Calculated properties

r2SCAN meta-GGA predicts that tetragonal CoRuIr6 (No. 123) has a plasma energy ħω_p of 5.38 eV, a root mean square (RMS) electron velocity on the Fermi surface of 4.60 ×10⁵ m/s, a bulk resistivity × electron mean free path of 8.65 ×10⁻¹⁶ Ω m², a lowest Drude plasma frequency of 5.18 eV, a largest principal value of ωp of 5.47 eV and a resistivity–mean free path product along the best axis of 8.33 ×10⁻¹⁶ Ω m².

r2SCAN meta-GGA gives orthorhombic TiCo5 (No. 65) a plasma energy ħω_p of 4.30 eV, a root mean square (RMS) electron velocity on the Fermi surface of 3.55 ×10⁵ m/s, a bulk resistivity × electron mean free path of 10.9 ×10⁻¹⁶ Ω m², a lowest Drude plasma frequency of 3.35 eV, a largest principal value of ωp of 4.98 eV and a resistivity–mean free path product along the best axis of 8.12 ×10⁻¹⁶ Ω m².